Computed values

Formula & System & Theory & Remark & net Pt deposition per ALD cycle at 400 °C [atoms/nm²] \\
\hline
thermal ALD of Pt on Pt(111) from PtF6, then CH3CH2I, then H2 & doses: 10 Pa for 2 s then 100 Pa for 10 s then 100 Pa for 10 s, with 5 s purges & a mean-field microkinetic model on optB88-vdW//rev-vdW-DF2 (worse than guessing on published processes) & this model missed its lab check; etching; that may be false, as this functional puts deposition too far uphill & -0.80 \\